DFT-r2SCAN run on HgAl2Se4 (I-42m, no. 121) finished: D_calc = 5.24 g/cm3, decomposition energy ΔE_d (compound minus competing phases) = 19 meV per atom, atomisation energy per atom = 3.35 eV atom⁻¹ [expt.: HgAl2Se4 (spinel, Fd-3m): density = 6.06 g/cm³ (metastable high-pressure phase, X-ray density)]
r2SCAN+rVV10 run on Au2IBr (I41md, no. 109) finished: D_calc = 8.14 g/cm3, atomisation energy per atom = 2.67 eV atom⁻¹